Computed values

DFT-HSE06 gives Nb on Al's site in luzonite Ga3AlAs4 (space group P-43m) (an ordered alloy) a distance from the Nb atom to its nearest neighbour, As (charge +1) of 2.51 Å, a displacement of the Nb atom from the lattice site (charge +1) of 0.02 Å, a distance from the Nb atom to its nearest neighbour, As (charge 0) of 2.53 Å and a displacement of the Nb atom from the lattice site (charge 0) of 0.01 Å. optB88-vdW//rev-vdW-DF2 gives the reaction H2* + Cl* → HCl* + H* on Al/Rh-terminated RhAl(110) precovered with 6.9 Cl per nm² (1.01 nm² cell) (remark: the same calculation in rev-vdW-DF2 missed its lab check on clean surfaces' barriers) an activation barrier from the separately adsorbed reactants of 1.04 eV and an energy of the transition state less that on the clean surface, both relative to the gas of 0.21 eV.